First-principles data

Q: What does r²SCAN give for an O atom (bonded to 2 In and 1 Ga; 3.25 Å from the defect) at an O vacancy (charge 0; the missing O was bonded to 1 In and 2 Zn; nearest metals In at 2.0 Å, Zn at 2.2 Å, Zn at 2.6 Å, Ga at 3.1 Å and Ga at 3.3 Å) in amorphous InGaZnO4 of low density (4.75 g/cm³) (remark: not checked against measurements; a learned potential made the glass; includes a lasting rearrangement of the glass; with the core hole its sign may differ)?
A: The initial-state O 1s binding-energy shift (relative to its element's mean in the defect-free film) is -0.46 eV and the initial-state O 1s binding-energy shift (relative to the same atom without the defect) is 0.04 eV.